r²SCAN predicts that the (101) surface of TbRh2B2C (I4/mmm) (ending in Rh over B and, on the other side, ending in Tb over Rh) has a mean surface energy of 2.20 J/m² and a mean tensile surface stress averaged over directions of 2.0 N/m.
r²SCAN gives the (001) surface of Mn5B6 (Cmmm) (ending in Mn2B4 over Mn3B2 and, on the other side, ending in Mn3B2 over Mn2B4) a mean surface energy of 3.08 J/m² and a mean tensile surface stress averaged over directions of 0.1 N/m.
r²SCAN gives a (100) slab of CuAl<sub>2</sub>O<sub>4</sub> spinel (top layer 2 O, then 2 Al and 2 O and, on the other side, top layer Cu, then 2 O) a mean surface energy of 1.46 J/m² and a mean tensile surface stress averaged over directions of 1.0 N/m.
r²SCAN predicts that a (0001) slab of cerium aluminum silicide Ce<sub>3</sub>Al<sub>4</sub>Si<sub>6</sub> (P-3m1, trigonal) (top layer Al, then Si and Ce) has a mean surface energy of 0.90 J/m² and a mean tensile surface stress averaged over directions of 0.4 N/m.
r²SCAN predicts that a (001) slab of calcium platinum silicide CaPt<sub>2</sub>Si<sub>2</sub> (P4/nmm, tetragonal) (top layer half a plane of Ca, then Pt and, on the other side, top layer half a plane of Ca, then Si) has a mean surface energy of 1.39 J/m² and a mean tensile surface stress averaged over directions of -0.3 N/m.
r²SCAN predicts that a (110) slab of pyrochlore Lu<sub>2</sub>V<sub>2</sub>O<sub>7</sub> (top layer LuVO<sub>3</sub>, then 2 O and, on the other side, top layer 2 O, then LuV) has a mean surface energy of 1.20 J/m² and a mean tensile surface stress averaged over directions of 1.8 N/m.
r²SCAN predicts that a (100) slab of gallium bismuth arsenide Ga<sub>8</sub>BiAs<sub>7</sub> (F-43m, cubic) (top layer half a plane of Ga, then 4 As, 4 Ga and BiAs<sub>3</sub> and, on the other side, top layer half a plane of Ga, then BiAs<sub>3</sub>, 4 Ga and 4 As) has a mean surface energy of 0.88 J/m² and a mean tensile surface stress averaged over directions of 0.5 N/m.
r²SCAN predicts that a (0001) slab of La<sub>2</sub>Ni<sub>2</sub>SbAs (P-6m2, hexagonal) (top layer half a plane of La, then NiAs and, on the other side, top layer half a plane of La, then NiSb) has a mean surface energy of 1.35 J/m² and a mean tensile surface stress averaged over directions of 0.0 N/m.
r²SCAN predicts that a (0001) slab of zirconium ruthenium antimonide Zr<sub>3</sub>Ru<sub>4</sub>Sb (R-3m, rhombohedral) (top layer Sb, then Ru and, on the other side, top layer Ru, then Zr) has a mean surface energy of 1.52 J/m² and a mean tensile surface stress averaged over directions of 1.2 N/m.
r²SCAN gives the (011) surface of LiB6C (Amm2) (ending in B over 2 B and Li and, on the other side, ending in 2 C over Li) a mean surface energy of 3.17 J/m² and a mean tensile surface stress averaged over directions of -0.5 N/m.
r2SCAN+rVV10 gives the (100) surface of Ca4GeSe5 (I4) (ending in GeSe over CaSe and, on the other side, ending in CaSe over CaSe and CaSe) a mean surface energy of 0.62 J/m² and a mean tensile surface stress averaged over directions of 0.5 N/m.
r²SCAN predicts that a (11-21) slab of intermetallic PrCuIn (P-62m, hexagonal) (top layer 2 Cu, then 2 Pr and, on the other side, top layer CuIn, then Pr) has a mean surface energy of 1.04 J/m² and a mean tensile surface stress averaged over directions of 1.1 N/m.
r2SCAN+rVV10 gives a (110) slab of magnesium mercury cadmium sulfide MgHgCd<sub>2</sub>S<sub>4</sub> (I-42m, tetragonal) (top layer MgHgS<sub>2</sub>, then Cd<sub>2</sub>S<sub>2</sub> and, on the other side, top layer Cd<sub>2</sub>S<sub>2</sub>, then MgHgS<sub>2</sub>) a mean surface energy of 0.57 J/m² and a mean tensile surface stress averaged over directions of 0.1 N/m.
r²SCAN predicts that a (001) slab of tantalum arsenide TaAs (I4<sub>1</sub>md, tetragonal) (top layer As, then Ta and, on the other side, top layer Ta, then As) has a mean surface energy of 2.32 J/m² and a mean tensile surface stress averaged over directions of 1.5 N/m.
r²SCAN predicts that a (100) slab of tantalum zinc nitride Ta<sub>3</sub>Zn<sub>2</sub>N (P4<sub>1</sub>32, cubic) (top layer half a plane of TaN, then Zn) has a mean surface energy of 2.84 J/m² and a mean tensile surface stress averaged over directions of 2.3 N/m.
r²SCAN predicts that the (001) surface of La2Ni4GaP3 (P-4m2) (ending in half a plane of Ni over La and, on the other side, ending in half a plane of Ni over GaP) has a mean surface energy of 1.57 J/m² and a mean tensile surface stress averaged over directions of 2.5 N/m.
r2SCAN+rVV10 predicts that the (110) surface of Hg2BeTe3 (Cmc21) (ending in HgBeTe over Te and, on the other side, ending in Te over Hg) has a mean surface energy of 0.30 J/m² and a mean tensile surface stress averaged over directions of 0.3 N/m.
r²SCAN predicts that a (112) slab of stannite Cu<sub>2</sub>CoSnSe<sub>4</sub> (top layer 0.5 Se (out of 3 Se), then Cu<sub>2</sub>CoSn and, on the other side, top layer 2.5 Se (out of 3 Se), then Se) has a mean surface energy of 0.55 J/m² and a mean tensile surface stress averaged over directions of 0.4 N/m.
r²SCAN predicts that a (011) slab of TaMo<sub>3</sub>B<sub>2</sub>C<sub>2</sub> (Amm2, orthorhombic) (top layer B, then B and Ta and, on the other side, top layer Mo, then C, Mo and Mo) has a mean surface energy of 3.49 J/m² and a mean tensile surface stress averaged over directions of 1.3 N/m.
r²SCAN predicts that a (10-10) slab of intermetallic GdPdZn (P-62m, hexagonal) (top layer half a plane of Zn, then Pd and, on the other side, top layer half a plane of Zn, then GdPdZn) has a mean surface energy of 1.25 J/m² and a mean tensile surface stress averaged over directions of 0.5 N/m.
r²SCAN gives a (100) slab of palladium zinc phosphide Pd<sub>5</sub>ZnP (P4/mmm, tetragonal) (top layer Pd<sub>2</sub>Zn, then Pd<sub>3</sub>P and, on the other side, top layer Pd<sub>3</sub>P, then Pd<sub>2</sub>Zn) a mean surface energy of 1.52 J/m² and a mean tensile surface stress averaged over directions of 1.8 N/m.
r²SCAN predicts that a (102) slab of silver gallium aluminum sulfide Ag<sub>2</sub>GaAlS<sub>4</sub> (I-4, tetragonal) (top layer S, then Ag<sub>2</sub>GaAlS<sub>2</sub>) has a mean surface energy of 0.56 J/m², a filled surface states above valence top of 0.47 eV and a mean tensile surface stress averaged over directions of 0.3 N/m.
r²SCAN gives a (110) slab of indium gallium oxide In<sub>3</sub>GaO<sub>6</sub> (Ia-3, cubic) (top layer InO<sub>2</sub>, then O and, on the other side, top layer InO<sub>2</sub>, then Ga<sub>2</sub>O<sub>2</sub>) a mean surface energy of 1.26 J/m², a filled surface states above valence top of 0.38 eV and a mean tensile surface stress averaged over directions of 2.0 N/m.
r2SCAN+rVV10 gives a (10-11) slab of AgBi<sub>2</sub>SbS<sub>6</sub> (R3, rhombohedral) (top layer S, then Bi and, on the other side, top layer Sb, then S) a mean surface energy of 0.43 J/m² and a mean tensile surface stress averaged over directions of 0.2 N/m.